alpha-LiSiON; r2SCAN+D4; field gradient Vzz at N -3.57 10²¹ V/m²; asymmetry η of the gradient at N 0.01; frequency of ¹⁴N's highest NQR line 1.329 MHz
Si2ON2 (Cmc21); r2SCAN+D4; field gradient Vzz at N -4.61 10²¹ V/m²; asymmetry η of the gradient at N 0.05; frequency of ¹⁴N's highest NQR line 1.735 MHz